DFT results

compound	system	method	remark	result
unsupported 7-cation-layer Hf0.5Zr0.5O2 (010) slab cleaved from the monoclinic P21/c phase	Hf and Zr in alternate planes, bare	HSE06 on r2SCAN+rVV10 geometries	not checked against measurements	surface energy (mean of both faces) 1.4 J/m^2; energy measured from that of the bulk P21/c monoclinic structure 328.8 meV per cation; absolute difference in E_vac between the top and bottom surfaces 0.03 eV
Pca2_1 ZrO2 (100) slab in vacuum (6 cation layers)	polar axis c, bare	LDA on r2SCAN+rVV10 geometries	not checked against measurements	surface energy (mean of both faces) 1.7 J/m^2; energy measured from that of the bulk P21/c monoclinic structure 505.2 meV per cation; bulk energy of the parent phase with respect to monoclinic P21/c bulk 40.1 meV per cation; absolute difference in E_vac between the top and bottom surfaces 0.00 eV